DFT results

At the r²SCAN level, triclinic AgAu6Sc7O14 (P-1) shows a net magnetic moment μ of 0.00 μB/atom.
According to r2SCAN+rVV10, tetragonal Nd3Zn2Cl2 (I4/mmm) (remark: 4f moments left out; the magnetic order is undecided) has a net magnetic moment μ of 0.00 μB/atom.